crystal; space group; system; theory; result
Ru7Al2; P-3m1; on the lattice of Fe7Al2; r²SCAN; "DOS near EF (about ±0.2 eV) 0.708 states/eV per atom; spin polarization around the Fermi energy -6.55 %; maximum atom-resolved spin moment 1.267 μ_B"
FeB-type LaCu; -; -; DFT-LDA; DOS near EF (about ±0.2 eV) 0.687 states/eV per atom
MgRhCuSn; #216; -; BEEF-vdW; "DOS near EF (about ±0.2 eV) 0.427 states/eV per atom; average Fermi velocity 7.788 10⁵ m/s; isotropic shear modulus μ (Hill approximation) 30.89 GPa; E_VRH 84.43 GPa; C11 118.3 GPa; C12 99.41 GPa"
CaNi₃ZnAl; #10; -; HSE; "DOS near EF (about ±0.2 eV) 0.382 states/eV per atom; isotropic shear modulus μ (Hill approximation) 51.16 GPa; E_VRH 131.8 GPa; Hill-averaged Poisson ratio 0.288; polycrystalline longitudinal sound velocity 5.491 km/s; S-wave velocity of the polycrystalline material 2.994 km/s"